Q: What does r2SCAN+rVV10 give for TaF$_{5}$ (C2/c)?
A: The mean electron mass is 3.60 electron masses.

Q: What does DFT-r2SCAN give for layered double perovskite SnCuLa$_{2}$O$_{6}$?
A: The mean electron mass is 2.50 electron masses.